Calculated properties

Within r2SCAN on HSE06 geometries, Cd_Ga-Mn_Ga in wurtzite gallium(III) nitride in #186 (charge 0, spin 3/2, about Cs symmetry, nucleus: Ga with 4 N at 1.93 to 2.00 Å, 3.17 Å from the atom with the most spin) (remark: the isotropic part lacks core polarization; in a test radical the isotropic part was over 25% off the all-electron value) is found to have a ⁶⁹Ga isotropic hyperfine coupling of 18.9 MHz and a b(⁶⁹Ga) (axial hf term, A∥ = a + 2b) of 0.93 MHz. Zn_Ga-Zn_Ga in beta-gallium(III) oxide (charge -1, spin 1/2, on the Ga site with 4 O at a mean 1.84 Å and the Ga site with 4 O at a mean 1.84 Å, about Cs symmetry, nucleus: Ga with 4 O at 1.83 to 1.87 Å, 3.55 Å from the atom with the most spin, mean of 2 alike) was studied in PBEsol on HSE06 geometries (remark: the isotropic part lacks core polarization), where its ⁶⁹Ga isotropic hyperfine coupling equals -5.93 MHz and its b(⁶⁹Ga) (axial hf term, A∥ = a + 2b) equals 0.53 MHz.